Calculated properties

## S impurity at an interstitial site in the Σ75 asymmetric GB of fcc Cu, θ = 52.2°, (3 -4 0)/(2 -11 10), site ranked 3 of 62 from the most stable by a learned potential, 1.04 solute atoms per nm²
r²SCAN results
closest S-Cu approach: 2.20 angstrom
net Bader charge of the S solute atom: -0.82 e
sulfur solute atomic volume from Voronoi tessellation: 11.3 Å³